Q: What does PBE give for In substituting for Si (site 1 of 5) in GeSi5N8 [Pm] (1 in 10) (remark: doubtful: the moment doesn't fit the electron count, so bands are partly filled on this k-mesh)?
A: The net magnetic moment of the simulation cell (spin only) is 0.567 Bohr magnetons and the largest local magnetic moment (spin contribution) is 0.205 Bohr magnetons.

Task: estimate the PBEsol result for a Ti(Bi) center (site 1 of 2) in Bi2FeAlO6 [R3, rhombohedral] (on 1 of 8 sublattice sites).
Answer: net magnetic moment of the simulation cell (spin only) 19 Bohr magnetons and largest local magnetic moment (spin contribution) 3.895 Bohr magnetons

Q: What does r2SCAN give for a neutral V(O) center (site 2 of 2) in Na2TaNbO6 [R3, rhombohedral] (simulation box of 40 atoms) (remark: doubtful: the moment doesn't fit the electron count, so bands are partly filled on this k-mesh)?
A: The net magnetic moment of the simulation cell (spin only) is 1.185 Bohr magnetons and the largest local magnetic moment (spin contribution) is 0.141 Bohr magnetons.

Q: What does LDA give for a Fe(Ga) center (site 2 of 8) in Ga8Te2Se3S3 [P3m1, trigonal] (on 1 of 24 sublattice sites) (remark: doubtful: the moment doesn't fit the electron count, so bands are partly filled on this k-mesh)?
A: The net magnetic moment of the simulation cell (spin only) is 4.033 Bohr magnetons and the largest local magnetic moment (spin contribution) is 3.264 Bohr magnetons.

Task: estimate the HSE06 result for a Br(Se) center (site 2 of 7) in W4SSe7 [P3m1, trigonal] (on 1 of 21 sublattice sites) (remark: doubtful).
Answer: net magnetic moment of the simulation cell (spin only) 0.500 Bohr magnetons and largest local magnetic moment (spin contribution) 0.087 Bohr magnetons

Q: What does PBEsol give for a neutral Ba vacancy (site 1 of 3) in Ba4Nb2O9 [P63/m] (30-atom cell) (remark: doubtful: the moment doesn't fit the electron count, so bands are partly filled on this k-mesh)?
A: The net magnetic moment of the simulation cell (spin only) is 1.75 Bohr magnetons and the largest local magnetic moment (spin contribution) is 0.425 Bohr magnetons.

Q: What does vdW-DF give for Ba substituting for La (site 4 of 5) in La5YO9 [P3m1] (1 in 15)?
A: The net magnetic moment of the simulation cell (spin only) is 0.927 Bohr magnetons and the largest local magnetic moment (spin contribution) is 0.080 Bohr magnetons.

Task: estimate the PBEsol result for a Pb(Al) center (site 2 of 3) in GaAl3O6 [R3, rhombohedral] (on 1 of 12 sublattice sites).
Answer: net magnetic moment of the simulation cell (spin only) 0.993 Bohr magnetons and largest local magnetic moment (spin contribution) 0.270 Bohr magnetons

Task: estimate the WC result for a neutral V(N) center (next to 1 Ge and 3 Si) in SnGeSi4N8 [R3m, rhombohedral] (simulation box of 28 atoms) (remark: doubtful).
Answer: net magnetic moment of the simulation cell (spin only) 0.141 Bohr magnetons and largest local magnetic moment (spin contribution) 0.011 Bohr magnetons

Task: estimate the PBEsol result for a N(O) center (next to 1 Ge and 2 Si) in GeSiO4 [Cmmm, orthorhombic] (+2% equibiaxial strain parallel to (001), a {001} plane of the underlying tetragonal lattice, N doping level 12.5%).
Answer: net magnetic moment of the simulation cell (spin only) 1 Bohr magnetons

Task: estimate the PBEsol result for a neutral P(i) center in Ga4PAs3 [Amm2, orthorhombic] (simulation box of 32 atoms) (remark: doubtful).
Answer: net magnetic moment of the simulation cell (spin only) 0.332 Bohr magnetons and largest local magnetic moment (spin contribution) 0.052 Bohr magnetons

Q: What does r2SCAN give for a neutral F interstitial in ZrGeO4 [P4/nbm] (24-atom cell)?
A: The net magnetic moment of the simulation cell (spin only) is 0.997 Bohr magnetons and the largest local magnetic moment (spin contribution) is 0.067 Bohr magnetons.

Q: What does PBEsol+U give for a Mn(Zn) center (site 3 of 3) in Mg2Zn3O5 [Cm, monoclinic] (on 1 of 9 sublattice sites)?
A: The net magnetic moment of the simulation cell (spin only) is 5 Bohr magnetons and the largest local magnetic moment (spin contribution) is 4.589 Bohr magnetons.

Task: estimate the PBEsol+U result for a P(O) center in geikielite (MgTiO3) (with 16.7% phosphorus).
Answer: net magnetic moment of the simulation cell (spin only) 1 Bohr magnetons and largest local magnetic moment (spin contribution) 0.343 Bohr magnetons

Task: estimate the PBE+D4 result for a neutral Cu(i) center in CaF2 [I4/mmm, tetragonal] (biaxial ε_∥ = +1% on (001), 24 atoms/cell).
Answer: net magnetic moment of the simulation cell (spin only) 1 Bohr magnetons and largest local magnetic moment (spin contribution) 0.755 Bohr magnetons

Task: estimate the revPBE+D3(BJ) result for a neutral V(I) center (4-fold site) in Li4SrSe2I2 [P4/mmm, tetragonal] (simulation box of 36 atoms).
Answer: net magnetic moment of the simulation cell (spin only) 1 Bohr magnetons and largest local magnetic moment (spin contribution) 0.026 Bohr magnetons

Task: estimate the PBEsol result for a Fe(Zn) center in hexagonal ZnS (with 5.56% iron).
Answer: net magnetic moment of the simulation cell (spin only) 4 Bohr magnetons and largest local magnetic moment (spin contribution) 3.411 Bohr magnetons

Task: estimate the LDA result for a neutral Cu(i) center in CaZnF4 [C2/c, monoclinic] (simulation box of 24 atoms) (remark: doubtful).
Answer: net magnetic moment of the simulation cell (spin only) 0.000 Bohr magnetons and largest local magnetic moment (spin contribution) 0.000 Bohr magnetons

Q: What does PBEsol give for Ge substituting for P in hexagonal Li3P [P63/mmc] (under +2% of biaxial strain in the (0001) plane, 5.56% Ge) (remark: doubtful: the moment doesn't fit the electron count, so bands are partly filled on this k-mesh)?
A: The net magnetic moment of the simulation cell (spin only) is 0.564 Bohr magnetons and the largest local magnetic moment (spin contribution) is 0.092 Bohr magnetons.

Task: estimate the PBE result for a neutral Ta interstitial in LaLuTa2O8 [C2] (24-atom cell).
Answer: net magnetic moment of the simulation cell (spin only) 1 Bohr magnetons and largest local magnetic moment (spin contribution) 0.501 Bohr magnetons

Q: What does r2SCAN give for an Ag(Zn) center in MgZnO2 [Pmn2_1, orthorhombic] (on 1 of 8 sublattice sites)?
A: The net magnetic moment of the simulation cell (spin only) is 1 Bohr magnetons and the largest local magnetic moment (spin contribution) is 0.319 Bohr magnetons.

Q: What does PBEsol give for a neutral Al(P) center (site 2 of 3) in Al4P3Sb [R3m, rhombohedral] (simulation box of 32 atoms) (remark: doubtful: the moment doesn't fit the electron count, so bands are partly filled on this k-mesh)?
A: The net magnetic moment of the simulation cell (spin only) is 1.084 Bohr magnetons and the largest local magnetic moment (spin contribution) is 0.096 Bohr magnetons.

Q: What does PBE+D3(BJ) give for Ge substituting for Sb (site 5 of 5) in BiSb5Te6 [P3m1] (20% Ge) (remark: doubtful)?
A: The net magnetic moment of the simulation cell (spin only) is 0.105 Bohr magnetons and the largest local magnetic moment (spin contribution) is 0.013 Bohr magnetons.

Q: What does PBE give for a Fe(Ga) center (site 4 of 5) in InGa5As6 [Cm, monoclinic] (with 10% iron) (remark: doubtful: the moment doesn't fit the electron count, so bands are partly filled on this k-mesh)?
A: The net magnetic moment of the simulation cell (spin only) is 3.681 Bohr magnetons and the largest local magnetic moment (spin contribution) is 2.981 Bohr magnetons.

Q: What does LDA give for a neutral Ca(Cu) center in CaCuF4 [I4/mcm, tetragonal] (simulation box of 24 atoms)?
A: The net magnetic moment of the simulation cell (spin only) is 3 Bohr magnetons and the largest local magnetic moment (spin contribution) is 0.655 Bohr magnetons.

Q: What does B3LYP give for a neutral Hg vacancy (site 2 of 3) in HgCdS2 [Cm] (36-atom cell) (remark: doubtful)?
A: The net magnetic moment of the simulation cell (spin only) is 2 Bohr magnetons.

Q: What does PBEsol+D3(BJ) give for a neutral As vacancy (site 1 of 2) in Ga5N2As3 [Cm] (30-atom cell) (remark: doubtful)?
A: The net magnetic moment of the simulation cell (spin only) is 0.106 Bohr magnetons and the largest local magnetic moment (spin contribution) is 0.010 Bohr magnetons.

Task: estimate the PBEsol+U result for C substituting for N (next to 3 Al) in Al3V3N8 [R3] (12.5% C).
Answer: net magnetic moment of the simulation cell (spin only) 1 Bohr magnetons and largest local magnetic moment (spin contribution) 0.294 Bohr magnetons

Q: What does WC give for a Ca(Lu) center in M-type LuTaO4 (on 1 of 4 sublattice sites) (remark: doubtful: the moment doesn't fit the electron count, so bands are partly filled on this k-mesh)?
A: The net magnetic moment of the simulation cell (spin only) is 0.868 Bohr magnetons and the largest local magnetic moment (spin contribution) is 0.086 Bohr magnetons.

Q: What does PBE give for a neutral Al vacancy in Y3AlN4 [P-43m] (32-atom cell) (remark: doubtful: the moment doesn't fit the electron count, so bands are partly filled on this k-mesh)?
A: The net magnetic moment of the simulation cell (spin only) is 1.11 Bohr magnetons and the largest local magnetic moment (spin contribution) is 0.085 Bohr magnetons.

Q: What does PBEsol give for a neutral Nb vacancy in ilmenite-type LiNbO3 [R-3] (40-atom cell)?
A: The net magnetic moment of the simulation cell (spin only) is 5 Bohr magnetons and the largest local magnetic moment (spin contribution) is 0.808 Bohr magnetons.

Task: estimate the r2SCAN+D3(BJ) result for a N(O) center in rutile-type ZrO2 (on 1 of 16 sublattice sites).
Answer: net magnetic moment of the simulation cell (spin only) 1 Bohr magnetons and largest local magnetic moment (spin contribution) 0.655 Bohr magnetons